DFT results

Q: What does r²SCAN ΔSCF on r²SCAN+rVV10 geometries give for a C atom (bonded to 3 H and O; one of 4 alike) of intact adsorbed Hf(OMe)4 on (2×2)-O_hcp/Ru(0001) at θ_O = 0.25 (areal coverage of 0.99 per square nanometer) (remark: not checked against measurements)?
A: The core-level C 1s binding-energy shift (relative to C bonded to 3 H and O in gaseous Hf(OMe)4, after adding the adsorbate-free surface's work function) is -0.93 eV, the initial-state part of the C 1s shift (relative to C bonded to 3 H and O in gaseous Hf(OMe)4, after adding the adsorbate-free surface's work function) is 0.84 eV and the final-state (screening) part of the C 1s shift (relative to C bonded to 3 H and O in gaseous Hf(OMe)4, after adding the adsorbate-free surface's work function) is -1.77 eV.